Calculated properties

[r²SCAN] Ti4MnRu3 (space group P4/mmm), (101) surface: E_surf = 2.77 J/m²
[r²SCAN] Ga3Ca3N5 (space group P-1), (21-2)-oriented surface: E_surf = 1.15 J/m²
[r²SCAN+rVV10] CuPtAsSe2 (space group Cmc21): total magnetic moment per atom = 0.00 μB/atom
[r²SCAN+D4] Y3C (space group P-3m1): volumetric mass density = 4.51 g/cm3, formation energy ΔE_cp relative to the most competing phases = 43 meV/atom, N(E_F) = 0.59 per eV per atom
[the study of doping limits (r²SCAN, against HSE06's band edges)] TiO2-II: E_C − E_F at the n-type doping limit = -0.19 eV, VBM-referenced Fermi energy at the hole-doping limit = 1.58 eV, minimum of the electron and hole doping limits = -0.19 eV
[r²SCAN+rVV10, against HSE06's band edges] GeAs4Te7 (space group P-3m1), Ge on the Te site (Ge_Te): acceptor level above the VBM = 0.09 eV, depth of the deepest CTL from the closest band edge = 0.09 eV
[r²SCAN] SnZnSbP (space group Cc): total magnetic moment per atom = 0.00 μB/atom
[r²SCAN+rVV10] CNSOF5 (space group P-1): incompressibility = 13 GPa
[r²SCAN+rVV10] Dy2Tb3Se6 (space group C2/m) (remark: 4f levels left out): calculated band-gap energy = 0.00 eV
[RPBE] Al2FeO4 (space group Fd-3m), (100)-oriented surface: DFT (RPBE) adsorption energy for H* = -0.25 eV
[HSEsol] GaCu2BSe4 (space group I-4): calculated band-gap energy = 2.20 eV
[r²SCAN] Cu3Sc (space group Pm-3m): modulus of rigidity = 38 GPa, Young's modulus (Y) = 102 GPa
[r²SCAN+U] calcite-type FeBO3 (space group R-3c), neutral Fe vacancy, Fe-rich: defect formation enthalpy ΔH_f = 9.17 eV
[r²SCAN] PtCu3 (space group Pm-3m), (111) surface: adsorption energy of H2O calculated with the r²SCAN functional = -0.34 eV, adsorption energy of NH3 calculated with the r²SCAN functional = -0.80 eV, ΔE_ad(H2O) − ΔE_ad(NH3) from DFT with r²SCAN = 0.453 eV
[r²SCAN] Ag3PS4 (space group Pmn21): incompressibility = 44 GPa
[r²SCAN+rVV10] NiZnGa (space group P4/nmm): V/N = 12.6 Å³ per atom
[a search for surface states (r²SCAN)] ordered Sn0.75Ge0.25O2 (space group Immm) (remark: may differ on a face or cut of like energy): calculated extension of empty surface states into the gap from the conduction band edge = 0.00 eV, calculated band gap narrowing due to occupied surface states = 0.37 eV, calculated total extent of surface states into the band gap = 0.37 eV
[r²SCAN] NbSiO4 (space group I41/amd), interstitial N: V(host + one N atom) − V(host) = -8.4 Å3, total magnetic moment of the cell with one extra N atom relative to the pristine cell = 0.27 Bohr magnetons
[HSE] Ca3GeN3 (space group R-3): calculated minimum direct band gap = 1.66 eV, calculated band-gap energy (incl. SOC) = 1.25 eV
[r²SCAN] HfK2F6 (space group C2/c): V/N = 14.2 Å³ per atom
[r²SCANh] Ta2MgN3 (space group P63/mcm): calculated minimum direct band gap = 0.24 eV, volumetric mass density = 11.67 g/cm3, formation energy ΔE_cp relative to the most competing phases = -66 meV/atom
[r²SCAN+U+rVV10] serpentine Ni3Ge2O9H4 (space group P31m), (0001)-oriented surface (remark: may be polar): E_surf = 0.56 J/m²
[r²SCAN+U] Mo2V4O13 (space group C2/m), neutral O vacancy defect (Va_O): vacancy-induced change in total magnetic moment = 2 Bohr magnetons
[r²SCAN+rVV10] KSbP2S6 (space group P21), (10-1)-oriented surface: ionisation energy = 6.22 eV